Simulation summary

According to r2SCAN+U, Rb2VCl4 [I4/mmm] has a magnetization M of 0.00 Bohr magnetons per atom.
According to r²SCAN, Pt8In2As [P4/mmm] has an E_f of -0.42 eV/atom.
According to r2SCAN+rVV10, BaAs3 [C2/m] has a shear modulus of elasticity of 26 GPa and a Young's modulus of 64 GPa.
At the r2SCAN+U+rVV10 level, CrVO3 [R-3] shows a ρ of 5.08 g/cm3 and a formation energy ΔEcp relative to the most competing phases of -3 meV per atom.
According to GGA-PBE, LiZnMn2Se4 [I-4] has an E_f of -0.60 eV/atom.
According to r2SCAN+rVV10, Li6Co3I14 [P2/m] has a magnetization M of 0.00 Bohr magnetons per atom.
At the GGA-PBE level, Zr3N4 [I-43d] shows an E_f of -1.35 eV/atom.
At the GGA-PBE level, calcite-type AlBO3 shows a ρ of 3.49 g/cm3, a formation energy ΔEcp relative to the most competing phases of 33 meV per atom and a cohesive energy Ec of 6.49 eV/atom.
According to r2SCAN+D4, Y(OH)Se [P6_3mc] has a calculated smallest direct gap of 3.17 eV.
At the r2SCAN+rVV10 level, Cu3PSe3S [Pmn2_1] shows a ρ of 5.28 g/cm3, a formation energy ΔEcp relative to the most competing phases of -2 meV per atom and a cohesive energy Ec of 3.63 eV/atom.
At the HSE level, Sr2BC2N2(CN) [Cm] shows a magnetization M of 0.00 Bohr magnetons per atom.
At the r²SCAN level, SiOBr2 [I-4] shows a calculated electronic band gap of 5.39 eV.